Calculated properties

Ge2 Hf1 Zr1(010) (Pmc21), thickness t = 16.0 Å; r2SCAN+D3(BJ); calculated VBM–CBM gap: 0.00 eV